DFT results

Compound  Case  Functional  Remark  Result
pristine Ru(0001)  ordered monolayer of the phosphonic acid C12H24F3O3P (R-PO(OH)2 → RPO3H* + ½ H2, R = 12,12,12-trifluorododecyl), molecules packed at 3.97 per nm², 1 to a cell  rev-vdW-DF2  not checked against measurements  grafting energy per molecule from the vapour onto the ungrafted surface (favourable when negative) -3.02 eV; monolayer formation energy per unit area from the uncoated surface and the gas (negative if favourable) -12.0 eV/nm²; Φ_bare 5.34 eV
gas-phase reaction [ZnFCl]2 → 2 ZnFCl  -  a collision-limit estimate on ωB97M(2)//PBE0-D3(BJ)  not checked against measurements  common logarithm of an upper bound on the high-pressure-limit rate constant in s⁻¹ at 200 °C 2.8; common logarithm of an upper bound on the high-pressure-limit rate constant in s⁻¹ at 300 °C 5.4; common logarithm of an upper bound on the high-pressure-limit rate constant in s⁻¹ at 400 °C 7.2